Task: estimate the DFT (r2SCAN) result for AuNb(PO4)2 in C2/m (remark: has imaginary modes).
Answer: electronic permittivity 3.34, refractive index 1.83, birefringence 0.113, reflectance below the gap 0.086, electronic polarisability 20.2 Å³ per formula unit and highest polar longitudinal frequency 1241 cm-1